Computed values

Compound; System; Method; Remark; Initial-state In 1s core-level binding energy shift relative to the In average in the defect-free film [eV]; Initial-state contribution to the In 1s binding energy shift, referenced to the same atom with no defect present [eV]
low-density non-crystalline InGaZnO4 (mass density 4.75 g/cm³); "In atom (with a share of the trapped electrons; neighbours O at 2.02, 2.03 and 2.12 Å; nearest metal Ga at 2.80 Å; 1.83 Å from the defect) at an O vacancy (charge 0; the missing O was bonded to 2 In and 1 Ga; nearest metals In at 1.7 Å, Ga at 1.7 Å, In at 1.8 Å, Zn at 3.4 Å and In at 3.8 Å)"; DFT (r2SCAN); "not checked against measurements; a learned potential made the glass; with the core hole its sign may differ"; 0.39; 0.47